First-principles data

crystal  symmetry  system  method  remark  E_b,n (classical, CC diagram, q = +2 before capture) [eV]
monoclinic HfO2  P21/c  Re on Hf's site, net spin 1 μB at charge +2 and 2 μB at charge +1  HISS  such barriers missed their lab check, and real ones can be far lower  2.50